Calculated properties

Formula	System	Theory	Remark	ΔE vs. bulk m-phase (P21/c) and free H₂O at 0 K [meV per cation]	Parent bulk phase energy with the monoclinic (P21/c) bulk set to zero [meV per cation]
unsupported (201) nanosheet comprising 8 cationic layers of antipolar Pbca-ZrO₂	reference cell for hkl: 10.1 × 5.3 × 5.1 Å, adsorbate loading per face: 6 H₂O per 75 Å²	LDA on r2SCAN+rVV10 geometries	not checked against measurements	-104.2	26.4